Simulation summary

When the Hg vacancy (V_Hg) in MgHgSi2P4 in I-4 is calculated with HSE06, the (+2/0) defect level above the top of the valence band is 0.39 eV, the (+2/0) defect level below the bottom of the conduction band is 1.81 eV, the (0/-1) defect level above the top of the valence band is 0.58 eV, the (0/-1) defect level below the bottom of the conduction band is 1.62 eV, the (-1/-2) defect level above the top of the valence band is 0.74 eV and the (-1/-2) defect level below the bottom of the conduction band is 1.46 eV. When a H interstitial (H_i) in Ca5Al2Sb6 in Pbam is calculated with HSE06, the (+1/-1) defect level above the top of the valence band is 0.17 eV and the (+1/-1) defect level below the bottom of the conduction band is 0.46 eV. When the vacancy-H pair (V_Si–H_i) in zirconium(IV) silicate in I41/amd is calculated with PBE0 (remark: the host may rearrange around v_Si–H_i(0)), the (0/-3) defect level above the top of the valence band is 2.93 eV. We ran r2SCAN with HSE06 band edges on a Sc interstitial (Sc_i) in discandium trisulfide in C2/m and found that its (+3/+2) defect level above the top of the valence band is 1.78 eV, its (+3/+2) defect level below the bottom of the conduction band is 0.14 eV, its (+2/+1) defect level above the top of the valence band is 1.86 eV, its (+2/+1) defect level below the bottom of the conduction band is 0.06 eV, its (+1/0) defect level above the top of the valence band is 1.90 eV and its (+1/0) defect level below the bottom of the conduction band is 0.01 eV. When Si on P's site in MnP4 in Cc (site 4a at 0.03 0.42 0.76) is calculated with r2SCAN with HSE06 band edges, the (0/-1) defect level above the top of the valence band is 0.04 eV and the (0/-1) defect level below the bottom of the conduction band is 1.68 eV. When a H interstitial (H_i) in Zn4Te3Se in P-43m is calculated with HSE06, the (+1/-1) defect level above the top of the valence band is 1.30 eV and the (+1/-1) defect level below the bottom of the conduction band is 0.79 eV. When a S-for-Cl substitution (S_Cl) in LiNb6Cl19 in Pmma (4j site at (0.15, 0.5, 0.93)) is calculated with r2SCAN+rVV10 with HSE06 band edges, the (+1/0) defect level above the top of the valence band is 0.19 eV, the (+1/0) defect level below the bottom of the conduction band is 1.49 eV, the (0/-1) defect level above the top of the valence band is 1.07 eV and the (0/-1) defect level below the bottom of the conduction band is 0.61 eV. When a Lu interstitial (Lu_i) in Lu2Ti4O11 in C2/c is calculated with HSE06, the (+3/+2) defect level above the top of the valence band is 3.80 eV and the (+3/+2) defect level below the bottom of the conduction band is 1.01 eV.